Computed values

low-density a-InGaZnO4 (ρ = 4.75 g/cm³), In atom (bonded to 4 O; 3.24 Å from the defect) at interstitial H (charge +1; as a hydroxyl; nearest metals Zn at 2.5 Å, In at 2.6 Å, Zn at 2.6 Å, In at 2.8 Å and In at 3.0 Å) by HSE06 on r²SCAN geometries (remark: such values missed their lab check, which had only other elements; a learned potential made the glass) => QCC C_Q for In-115 355 MHz